Relaxed structures from a DFT study of interstitial Cu at the P core of the perfect 60° dislocation in InP (F-43m)

They can include metastable forms and reference structures, such as a clean host or a free molecule. Learned potentials proposed many of the starting structures, and made any amorphous part.

The defect in the dipole's cell (CuIn288P288, charge +2, net moment 1 μB), relaxed in r2SCAN:
577
Lattice="19.6787 -20.5315 -0.9592 23.5939 20.5315 0.4259 0 0 16.707" pbc="T T T"
P 25.76 -0.476 -0.326
In 19.07 -2.979 -0.051
P 16.723 -3.883 0.044
P 23.935 -3.852 -0.044
In 26.346 -2.992 -0.04
P 21.714 -7.262 0.129
In 24.12 -6.412 0.102
P 31.573 -3.565 0.1
P 21.532 -17.542 0.188
In 23.987 -16.666 0.176
P 24.147 -14.099 0.214
In 19.351 -13.248 0.248
In 26.583 -13.247 0.237
P 26.646 -10.666 0.202
In 21.783 -9.823 0.198
In 29.076 -9.786 0.238
P 29.089 -7.18 0.153
In 16.918 -6.434 0.2
In 31.517 -6.216 0.203
In 16.819 -16.694 0.251
P 16.96 -14.14 0.318
P 19.384 -10.69 0.252
P 14.581 -7.387 0.347
In 14.643 -9.913 0.36
In 12.121 -3.382 0.419
In 34.2 -2.891 0.406
P 12.249 -10.729 0.512
P 11.572 -0.892 0.471
In 9.805 -6.664 0.621
P 42.137 -0.473 0.568
In 37.472 0.432 0.602
P 7.395 -7.366 0.741
P 9.766 -4.163 0.748
P 35.002 -0.419 0.687
P 38.012 2.95 0.753
In 5.324 -2.963 0.869
In 33.456 4.051 0.929
In 35.863 7.284 0.871
P 33.446 6.557 0.986
P 5.972 -0.45 1.08
In 1.311 0.46 1.082
P 31.097 3.172 1.058
In 31.012 10.648 1.085
In 8.403 0.453 1.173
P 9.206 2.907 1.218
In 28.663 7.331 1.163
P 28.615 9.855 1.192
In 11.793 3.644 1.347
P 11.779 6.272 1.296
P 26.313 6.41 1.3
In 14.203 7.226 1.345
P 14.211 9.834 1.273
P 21.49 9.81 1.34
In 16.651 10.677 1.332
In 23.887 10.684 1.296
P 23.944 13.241 1.329
P 16.722 13.257 1.329
In 26.334 14.136 1.269
In 26.453 3.867 1.358
P 19.129 6.394 1.399
In 21.535 7.252 1.375
In 19.168 14.091 1.362
P 19.39 16.653 1.426
P 26.518 16.69 1.358
In 21.844 17.54 1.425
P 16.882 2.961 1.493
P 24.112 2.952 1.479
In 19.292 3.836 1.499
P 14.99 -0.523 1.703
P 29.319 -0.424 1.724
In 17.343 0.421 1.707
In 24.529 0.421 1.729
P 22.162 -0.468 1.752
In 22.67 -2.994 2.021
In 31.424 0.85 2.021
P 20.285 -3.855 2.06
P 27.677 -3.803 2.085
In 15.548 -3.027 2.13
In 30.119 -2.895 2.128
P 25.374 -7.245 2.204
In 20.495 -6.409 2.213
In 27.795 -6.377 2.224
P 17.949 -17.578 2.331
In 20.365 -16.663 2.283
P 20.53 -14.106 2.332
In 22.945 -13.238 2.304
P 22.995 -10.673 2.289
P 30.279 -10.711 2.337
In 18.196 -9.832 2.345
In 25.412 -9.817 2.282
P 18.113 -7.28 2.293
P 32.728 -7.157 2.313
In 15.817 -13.257 2.419
P 15.819 -10.719 2.455
In 13.415 -6.652 2.476
In 35.201 -6.387 2.455
P 13.336 -4.148 2.459
P 35.385 -3.81 2.502
In 11.046 -9.941 2.618
In 37.9 -2.994 2.558
P 11.021 -7.428 2.682
P 38.562 -0.489 2.684
In 41.012 0.427 2.659
In 6.265 -6.478 2.842
In 34.05 0.675 2.816
P 6.318 -3.936 2.949
In 8.701 -3.214 2.855
In 36.959 3.91 2.855
P 37.022 6.436 2.944
P 11.543 -0.984 3.014
P 34.566 3.154 2.995
In 32.263 7.352 3.091
P 9.398 -0.737 3.203
P 2.453 -0.434 3.166
In 4.912 0.469 3.205
P 5.483 2.994 3.237
In 29.923 4.034 3.16
P 29.872 6.542 3.238
P 32.218 9.865 3.158
In 7.977 3.824 3.292
P 8.106 6.397 3.296
In 27.443 10.707 3.292
In 13.008 10.756 3.345
P 27.464 13.246 3.348
In 10.565 7.211 3.363
In 25.122 7.272 3.393
P 17.868 9.817 3.426
P 25.067 9.82 3.379
In 20.29 10.668 3.43
P 20.363 13.232 3.445
In 22.779 14.108 3.427
P 13.144 2.91 3.488
P 27.65 3.003 3.452
In 15.597 3.815 3.549
P 15.464 6.388 3.451
P 22.743 6.392 3.466
In 17.894 7.246 3.477
P 23.005 16.665 3.5
In 25.424 17.582 3.469
P 20.53 2.965 3.604
In 22.911 3.84 3.557
In 13.642 0.4 3.678
P 18.573 -0.458 3.831
In 20.946 0.428 3.819
In 28.078 0.494 3.775
P 25.76 -0.475 3.852
P 23.934 -3.852 4.135
In 19.078 -2.98 4.14
In 26.345 -2.991 4.138
P 16.732 -3.883 4.242
P 21.714 -7.263 4.309
P 29.089 -7.185 4.329
In 24.12 -6.413 4.282
P 31.571 -3.568 4.276
P 21.521 -17.539 4.369
In 16.82 -16.69 4.429
In 23.971 -16.655 4.368
P 24.142 -14.092 4.397
In 19.352 -13.246 4.428
In 26.58 -13.245 4.419
P 19.383 -10.688 4.432
P 26.644 -10.665 4.38
In 21.783 -9.825 4.378
In 29.077 -9.794 4.412
In 16.919 -6.431 4.386
In 31.516 -6.221 4.378
In 12.059 -3.168 4.422
P 16.961 -14.137 4.5
In 14.642 -9.9 4.568
P 14.581 -7.372 4.587
In 34.197 -2.893 4.582
P 12.253 -10.732 4.686
P 42.137 -0.472 4.738
In 9.831 -6.619 4.781
In 37.466 0.434 4.776
P 7.418 -7.335 4.908
P 9.789 -4.108 4.909
P 34.998 -0.419 4.864
P 38.013 2.952 4.931
In 35.865 7.283 5.048
In 5.356 -2.939 5.072
In 33.456 4.051 5.106
P 31.098 3.17 5.235
P 33.448 6.556 5.163
P 6.115 -0.451 5.261
In 8.641 0.424 5.343
In 1.309 0.462 5.251
In 28.669 7.343 5.34
In 31.022 10.673 5.261
P 9.239 2.929 5.377
P 14.214 9.84 5.449
P 28.626 9.869 5.366
In 11.805 3.691 5.545
In 26.458 3.874 5.535
P 11.781 6.301 5.472
P 26.32 6.417 5.476
In 14.208 7.235 5.525
P 21.49 9.812 5.517
In 16.653 10.681 5.509
In 23.888 10.687 5.474
P 23.95 13.245 5.507
P 16.725 13.261 5.505
In 19.172 14.093 5.536
In 26.342 14.143 5.452
P 26.546 16.697 5.543
P 19.126 6.393 5.573
In 21.532 7.252 5.551
P 19.396 16.654 5.598
In 21.852 17.541 5.593
P 16.874 2.968 5.663
P 24.117 2.955 5.656
In 19.289 3.833 5.673
P 14.906 -0.525 5.785
P 22.175 -0.466 5.937
P 29.318 -0.424 5.902
In 17.28 0.424 5.855
In 24.539 0.426 5.911
P 20.29 -3.855 6.246
In 22.675 -2.993 6.203
In 31.424 0.849 6.202
P 27.678 -3.804 6.261
In 15.489 -3.024 6.289
In 30.119 -2.895 6.304
P 25.375 -7.249 6.383
In 20.496 -6.409 6.393
In 27.795 -6.38 6.4
P 17.948 -17.58 6.508
In 20.364 -16.662 6.465
P 20.532 -14.105 6.512
In 22.947 -13.239 6.49
P 22.997 -10.674 6.47
P 30.279 -10.709 6.516
In 18.197 -9.828 6.526
In 25.416 -9.823 6.465
P 18.115 -7.277 6.478
P 32.728 -7.157 6.49
In 15.816 -13.257 6.603
P 15.823 -10.719 6.648
In 13.354 -6.476 6.641
In 35.2 -6.387 6.63
P 13.181 -3.939 6.585
P 35.383 -3.811 6.676
In 37.898 -2.995 6.728
In 11.055 -9.929 6.784
P 11.018 -7.415 6.845
In 41.002 0.427 6.825
P 38.556 -0.49 6.856
In 6.283 -6.461 7.016
In 8.771 -3.187 7.047
In 34.051 0.676 6.995
In 36.958 3.912 7.033
P 6.376 -3.92 7.136
P 37.02 6.44 7.125
P 34.566 3.156 7.173
P 2.455 -0.437 7.322
In 4.923 0.452 7.332
In 29.925 4.037 7.336
In 32.266 7.36 7.265
P 32.225 9.874 7.33
P 9.574 -0.754 7.413
P 5.49 2.983 7.407
P 29.876 6.545 7.413
In 7.984 3.816 7.456
P 8.11 6.391 7.47
In 10.566 7.213 7.547
In 27.448 10.713 7.467
In 13.007 10.756 7.522
P 27.48 13.253 7.525
P 13.158 2.867 7.634
P 27.653 3.004 7.629
P 15.464 6.385 7.628
P 22.744 6.391 7.64
In 25.123 7.274 7.567
P 17.867 9.816 7.602
P 25.072 9.823 7.554
In 20.288 10.667 7.606
P 20.361 13.231 7.621
In 22.776 14.106 7.602
In 25.418 17.581 7.637
In 15.582 3.809 7.72
In 22.911 3.839 7.731
In 17.892 7.245 7.652
P 23.001 16.663 7.672
In 13.594 0.302 7.784
P 20.529 2.965 7.777
P 18.542 -0.454 7.98
P 25.762 -0.474 8.034
In 20.925 0.424 7.984
In 28.081 0.495 7.954
P 23.937 -3.851 8.315
In 19.047 -2.977 8.303
In 26.349 -2.991 8.316
P 16.692 -3.869 8.404
P 21.532 -17.545 8.544
In 23.992 -16.675 8.549
P 21.717 -7.262 8.487
P 29.09 -7.184 8.505
In 24.122 -6.411 8.459
P 31.573 -3.566 8.452
In 16.819 -16.697 8.607
P 24.15 -14.107 8.576
In 26.591 -13.267 8.605
In 19.352 -13.247 8.606
P 19.387 -10.689 8.609
P 26.65 -10.681 8.56
In 21.784 -9.823 8.556
In 29.077 -9.792 8.589
In 16.904 -6.417 8.558
In 31.517 -6.219 8.554
P 11.424 -0.662 8.617
P 16.963 -14.144 8.677
In 14.622 -9.847 8.727
P 14.542 -7.307 8.725
In 12.065 -3.116 8.738
In 34.199 -2.892 8.758
P 12.246 -10.712 8.866
P 42.122 -0.477 8.901
In 9.819 -6.668 8.954
P 35.002 -0.419 9.041
In 37.471 0.432 8.955
P 7.404 -7.36 9.083
P 9.813 -4.176 9.081
P 38.012 2.95 9.108
In 5.335 -2.966 9.242
In 35.864 7.298 9.226
In 33.457 4.059 9.283
P 33.449 6.565 9.339
P 6.003 -0.468 9.441
In 8.489 0.409 9.395
In 1.29 0.461 9.4
P 31.1 3.176 9.413
In 31.016 10.654 9.434
P 9.231 2.885 9.532
In 28.665 7.333 9.515
P 28.619 9.857 9.54
P 11.783 6.27 9.643
P 14.211 9.836 9.625
In 23.888 10.683 9.649
In 26.336 14.133 9.625
In 11.808 3.639 9.682
In 26.453 3.868 9.711
P 19.13 6.395 9.747
P 26.315 6.41 9.652
In 14.203 7.229 9.698
In 21.536 7.251 9.726
P 21.49 9.81 9.691
In 16.651 10.678 9.685
P 23.944 13.239 9.681
P 16.721 13.258 9.68
In 19.167 14.09 9.71
P 26.525 16.685 9.713
P 16.882 2.969 9.831
P 24.111 2.952 9.833
In 19.292 3.835 9.846
P 19.385 16.651 9.771
In 21.837 17.538 9.76
P 14.94 -0.52 9.952
In 17.3 0.424 10.036
P 22.154 -0.466 10.11
P 29.323 -0.422 10.079
In 24.524 0.421 10.085
P 20.276 -3.852 10.409
P 27.681 -3.803 10.439
In 22.663 -2.992 10.373
In 31.428 0.855 10.378
In 15.505 -3.001 10.488
In 30.122 -2.894 10.482
In 20.366 -16.669 10.636
P 22.999 -10.674 10.643
In 25.417 -9.821 10.636
P 18.108 -7.275 10.643
P 25.378 -7.248 10.557
In 20.49 -6.406 10.564
In 27.798 -6.379 10.577
P 17.951 -17.586 10.683
P 20.533 -14.111 10.686
In 22.946 -13.239 10.659
P 30.28 -10.712 10.69
In 18.194 -9.827 10.697
P 32.728 -7.154 10.666
In 15.813 -13.249 10.767
P 15.815 -10.708 10.794
In 13.356 -6.494 10.833
In 35.202 -6.385 10.806
P 13.214 -3.959 10.828
P 35.385 -3.809 10.853
In 37.901 -2.995 10.907
In 11.051 -9.922 10.974
P 11.009 -7.407 11.041
P 38.564 -0.491 11.034
In 41.015 0.42 11.005
In 6.265 -6.49 11.187
In 8.735 -3.277 11.179
In 34.055 0.677 11.171
In 36.959 3.914 11.208
P 6.329 -3.959 11.315
P 34.567 3.157 11.348
P 37.02 6.442 11.297
In 32.265 7.362 11.444
P 9.467 -0.798 11.458
P 2.377 -0.445 11.487
In 4.833 0.431 11.514
In 29.923 4.038 11.514
P 32.222 9.876 11.511
P 5.498 2.948 11.597
In 8.006 3.752 11.617
P 29.874 6.546 11.591
In 27.441 10.695 11.641
P 8.123 6.348 11.656
In 10.573 7.209 11.709
In 25.118 7.265 11.744
P 25.063 9.812 11.731
In 13.009 10.76 11.696
P 27.463 13.231 11.7
P 13.177 2.915 11.815
P 27.651 3.004 11.805
P 15.476 6.399 11.802
P 22.738 6.385 11.818
In 17.902 7.249 11.826
P 17.869 9.819 11.778
In 20.289 10.666 11.78
P 20.354 13.228 11.796
In 22.768 14.101 11.775
P 22.975 16.657 11.842
In 25.385 17.572 11.801
In 13.677 0.386 11.941
In 15.612 3.826 11.888
In 22.904 3.834 11.909
P 20.521 2.962 11.956
In 28.078 0.495 12.127
P 18.532 -0.457 12.174
P 25.759 -0.475 12.205
In 20.916 0.423 12.169
P 23.933 -3.851 12.484
In 19.062 -2.977 12.482
In 26.345 -2.991 12.489
P 11.418 -0.689 12.516
In 24.12 -6.412 12.631
P 16.713 -3.878 12.582
P 31.575 -3.566 12.631
P 21.53 -17.545 12.719
In 23.982 -16.662 12.707
P 24.147 -14.098 12.746
P 26.649 -10.676 12.73
In 21.783 -9.823 12.727
P 21.715 -7.262 12.657
P 29.091 -7.186 12.682
In 16.912 -6.427 12.735
In 31.518 -6.219 12.732
In 16.82 -16.697 12.778
P 16.962 -14.143 12.841
In 26.588 -13.259 12.762
In 19.352 -13.249 12.778
P 19.385 -10.691 12.779
In 29.079 -9.794 12.764
In 14.633 -9.883 12.896
P 14.563 -7.351 12.889
In 12.034 -3.173 12.949
In 34.202 -2.892 12.936
Cu 7.811 -0.629 12.867
P 12.248 -10.724 13.043
P 42.126 -0.476 13.092
In 37.477 0.431 13.131
In 9.812 -6.646 13.152
P 35.006 -0.419 13.217
P 7.4 -7.35 13.267
P 9.763 -4.138 13.283
P 38.012 2.95 13.283
In 5.2 -3.059 13.413
In 35.863 7.289 13.402
In 33.456 4.054 13.459
P 33.447 6.56 13.516
P 5.782 -0.61 13.607
In 1.295 0.459 13.599
P 31.098 3.171 13.588
In 31.016 10.662 13.616
In 28.665 7.337 13.694
P 28.619 9.862 13.721
P 9.408 3.097 13.755
P 11.838 6.384 13.829
P 26.316 6.413 13.829
P 14.231 9.875 13.804
In 23.872 10.661 13.827
In 26.301 14.079 13.802
In 11.938 3.808 13.888
In 26.454 3.869 13.888
P 19.118 6.382 13.927
In 21.524 7.238 13.905
In 14.255 7.285 13.879
P 21.475 9.795 13.87
In 16.669 10.698 13.863
P 23.912 13.212 13.86
P 16.729 13.273 13.859
In 19.174 14.097 13.889
P 26.425 16.617 13.89
In 21.842 17.539 13.946
In 9.815 0.638 13.986
P 16.863 2.957 14.017
P 24.112 2.953 14.009
In 19.279 3.821 14.028
P 19.39 16.656 13.952
P 14.86 -0.531 14.172
In 17.252 0.408 14.22
P 22.165 -0.468 14.282
P 29.319 -0.423 14.254
In 24.531 0.423 14.26
In 22.671 -2.994 14.549
P 20.287 -3.854 14.586
P 27.678 -3.804 14.613
In 31.426 0.849 14.55
P 25.375 -7.248 14.731
In 20.496 -6.408 14.74
In 15.518 -3.013 14.653
In 30.119 -2.895 14.657
In 20.365 -16.668 14.813
In 22.944 -13.238 14.834
P 22.996 -10.673 14.818
In 25.415 -9.821 14.809
P 18.116 -7.282 14.819
P 32.73 -7.15 14.846
In 27.796 -6.379 14.752
P 17.949 -17.58 14.86
P 20.531 -14.109 14.861
In 15.818 -13.267 14.941
P 30.282 -10.699 14.873
In 18.198 -9.834 14.872
P 15.825 -10.73 14.966
In 13.371 -6.566 14.99
In 35.204 -6.383 14.987
P 13.25 -4.035 14.97
P 35.388 -3.807 15.033
In 11.049 -9.937 15.148
In 37.903 -2.994 15.088
P 11.007 -7.422 15.219
P 38.565 -0.49 15.215
In 41.015 0.424 15.191
In 34.053 0.674 15.346
In 6.283 -6.462 15.378
In 8.752 -3.159 15.393
In 36.958 3.909 15.385
P 6.359 -3.92 15.474
P 34.565 3.155 15.525
P 37.02 6.436 15.474
In 32.263 7.354 15.62
P 2.415 -0.437 15.687
In 4.869 0.474 15.704
P 5.509 2.984 15.745
In 29.922 4.034 15.689
P 32.219 9.867 15.687
In 8.012 3.819 15.828
P 8.117 6.397 15.822
P 29.872 6.542 15.768
In 27.447 10.708 15.823
In 10.574 7.226 15.905
In 25.121 7.27 15.922
P 25.068 9.819 15.909
In 13.011 10.765 15.88
P 27.478 13.248 15.879
P 13.156 2.846 16.018
P 27.65 3.002 15.982
P 15.467 6.377 15.985
P 22.741 6.388 15.995
In 17.894 7.239 16.01
P 17.865 9.811 15.957
In 20.286 10.662 15.961
P 20.353 13.226 15.976
In 22.767 14.101 15.959
P 22.977 16.659 16.032
In 25.387 17.579 15.997
P 9.675 -0.786 16.054
P 20.525 2.963 16.134
In 15.59 3.796 16.087
In 22.907 3.836 16.086
P 18.544 -0.459 16.336
In 13.688 0.302 16.28
In 20.926 0.423 16.335
In 28.079 0.493 16.304
